Simulation summary

compound  space group  system  functional  remark  result
IrAgCu2Al4  P3m1  +0.8% uniaxial strain along [0001]  optB88-vdW  -  near-Fermi-level density of states (DOS, window half-width ≈ 0.2 eV) 0.230 states/eV per atom
MnP-type ZrTe  Pnma  +4.5% shear strain between [010] and [001]  OFR2  -  near-Fermi-level density of states (DOS, window half-width ≈ 0.2 eV) 0.413 states/eV per atom; strain energy 7.512 meV atom⁻¹; shear stress σ_s 2.199 GPa
LaHgPb  P63mc  constrained to the EuHgPb lattice  hybrid DFT (HSE06)  -  near-Fermi-level density of states (DOS, window half-width ≈ 0.2 eV) 0.846 states/eV per atom
Re4Fe2CoNi3  P4mm  -  DFT (LDA)  -  near-Fermi-level density of states (DOS, window half-width ≈ 0.2 eV) 1.139 states/eV per atom; spin polarisation near the Fermi level -3.17 %; highest spin magnetic moment among all atomic sites 1.824 Bohr magnetons
Nb3Mn  P4/nmm  -  DFT (r2SCAN)  not the ground state  near-Fermi-level density of states (DOS, window half-width ≈ 0.2 eV) 1.193 states/eV per atom; spin polarisation near the Fermi level -9.40 %; highest spin magnetic moment among all atomic sites 3.609 Bohr magnetons
TiIrCu4  F-43m  +1.2% biaxial strain parallel to (001)  hybrid DFT (HSE06)  -  near-Fermi-level density of states (DOS, window half-width ≈ 0.2 eV) 0.654 states/eV per atom; strain energy 3.539 meV atom⁻¹; average in-plane stress (σ_xx + σ_yy)/2 (tensile > 0) 3.547 GPa
BaIrPb  P4/nmm  external pressure of 6 GPa  optB86b-vdW  -  near-Fermi-level density of states (DOS, window half-width ≈ 0.2 eV) 0.721 states/eV per atom
Al4NbGa3  I4/mmm  constrained to the Zr4NbGa3 lattice  DFT (r2SCAN)  -  near-Fermi-level density of states (DOS, window half-width ≈ 0.2 eV) 0.394 states/eV per atom
Cu5Zn2Ga  I4/mmm  +1.2% uniaxial strain along [110]  DFT-PBEsol  -  near-Fermi-level density of states (DOS, window half-width ≈ 0.2 eV) 0.281 states/eV per atom; strain energy 0.596 meV atom⁻¹; σ (uniaxial, tension positive) 1.110 GPa
Sr2PtAl  R3m  -  DFT (r2SCAN)  -  near-Fermi-level density of states (DOS, window half-width ≈ 0.2 eV) 0.771 states/eV per atom; mean Fermi speed 4.500 10⁵ m/s
La6C2SnSb  Fm-3m  -  mBEEF  -  near-Fermi-level density of states (DOS, window half-width ≈ 0.2 eV) 0.608 states/eV per atom
Cu2AuGaSe4  I-42m  -  hybrid DFT (HSE06)  doubtful: the average over energy may be far from the value at the Fermi level itself, and can even change the other way  near-Fermi-level density of states (DOS, window half-width ≈ 0.2 eV) 0.508 states/eV per atom
ScBi  Pm-3m  -  DFT (r2SCAN)  -  near-Fermi-level density of states (DOS, window half-width ≈ 0.2 eV) 1.268 states/eV per atom
Ti3Te4  C2/m  -  DFT (r2SCAN)  -  near-Fermi-level density of states (DOS, window half-width ≈ 0.2 eV) 0.844 states/eV per atom
YbMn2Pb2  I4/mmm  -  PBEsol+SOC  not the ground state; 4f moments left out  near-Fermi-level density of states (DOS, window half-width ≈ 0.2 eV) 0.817 states/eV per atom; highest spin magnetic moment among all atomic sites 2.793 Bohr magnetons; largest absolute orbital contribution to an atom's magnetic moment 0.027 Bohr magnetons
Ir5Ni3  I-4m2  -1.6% biaxial strain parallel to (001)  r²SCAN+rVV10  -  near-Fermi-level density of states (DOS, window half-width ≈ 0.2 eV) 1.455 states/eV per atom